Simulation summary

DFT (r2SCAN) predicts that hydrogen hopping between interstitial positions in niobium nitride Nb2N in P-31m ((001) in-plane diffusion, highest-lying saddle configuration, hydrogen neighboured by 3 Nb and 1 N) has a shortest hydrogen-niobium distance of 1.81 Å, a shortest hydrogen-nitrogen distance of 2.31 Å, a separation of the hydrogen atom from the closest ideal H-neighboring niobium lattice site of 1.67 Å and a jump length of H of 1.77 Å.